Computed values

When ordered Mg0.5Zn0.5O (P-3m1, no. 164) (at 20 GPa) is calculated with GGA-PBEsol, the atomic volume is 8.7 Å^3/atom.